Computed values

r2SCAN with independent particles and HSE06's gap run on α-GeTe finished: theoretical maximum solar cell efficiency for a film 100 nm thick = 20.5 %
an independent-particle absorption spectrum (r2SCAN+rVV10, shifted to HSE06's gap) run on LiAlGe2As4 (space group I-4) finished: theoretical maximum solar cell efficiency for a film 100 nm thick = 17.0 %, Δn at 589 nm = 0.072, real refractive index (589 nm) = 3.95, theoretical absorption onset offset E_onset − Eg = 0.25 eV
an independent-particle absorption spectrum (r2SCAN+rVV10, shifted to HSE06's gap) run on NbK₃Se₄ (space group Pnma) finished: theoretical maximum solar cell efficiency for a film 100 nm thick = 4.8 %, Δn at 589 nm = 0.070, real refractive index (589 nm) = 2.43, theoretical absorption onset offset E_onset − Eg = 0.23 eV
r2SCAN with independent particles and HSE06's gap run on V₂Pt₃Se₈ (space group Pbam) finished: theoretical maximum solar cell efficiency for a film 100 nm thick = 22.5 %
r2SCAN with independent particles and HSE06's gap run on rhombohedral GeSe (space group R3m) finished: theoretical maximum solar cell efficiency for a film 100 nm thick = 17.2 %
an independent-particle absorption spectrum (r2SCAN+rVV10, shifted to HSE06's gap) run on I-Cu2MoS4 (space group I-42m) finished: theoretical maximum solar cell efficiency for a film 100 nm thick = 10.9 %, Δn at 589 nm = 0.462, real refractive index (589 nm) = 3.27, theoretical absorption onset offset E_onset − Eg = 0.38 eV
an independent-particle absorption spectrum (r2SCAN+rVV10, shifted to HSE06's gap) run on GaCuGeTe₄ (space group I4̄) finished: theoretical maximum solar cell efficiency for a film 100 nm thick = 14.5 %, Δn at 589 nm = 0.057, real refractive index (589 nm) = 3.49, theoretical absorption onset offset E_onset − Eg = 0.47 eV
an independent-particle absorption spectrum (r2SCAN+rVV10, shifted to HSE06's gap) run on BeLiP (space group P4/nmm) finished: theoretical maximum solar cell efficiency for a film 100 nm thick = 1.2 %, Δn at 589 nm = 0.148, real refractive index (589 nm) = 3.02, theoretical absorption onset offset E_onset − Eg = 1.27 eV
an independent-particle absorption spectrum (r2SCAN+rVV10, shifted to HSE06's gap) run on SnSbSe₂Cl (space group R3m) finished: theoretical maximum solar cell efficiency for a film 100 nm thick = 26.6 %, Δn at 589 nm = 1.415, real refractive index (589 nm) = 4.92, theoretical absorption onset offset E_onset − Eg = 0.03 eV
an independent-particle absorption spectrum (r2SCAN+rVV10, shifted to HSE06's gap) run on MgCuAsSe₄ (space group I4̄) finished: theoretical maximum solar cell efficiency for a film 100 nm thick = 25.1 %, Δn at 589 nm = 0.105, real refractive index (589 nm) = 3.11, theoretical absorption onset offset E_onset − Eg = 0.06 eV
an independent-particle absorption spectrum (r2SCAN+rVV10, shifted to HSE06's gap) run on SnRbBr₃ (space group R3c) finished: theoretical maximum solar cell efficiency for a film 100 nm thick = 6.4 %, Δn at 589 nm = 0.119, real refractive index (589 nm) = 2.26, theoretical absorption onset offset E_onset − Eg = 0.01 eV
r2SCAN with independent particles and HSE06's gap run on NaAs (space group P2₁/c) finished: theoretical maximum solar cell efficiency for a film 100 nm thick = 22.9 %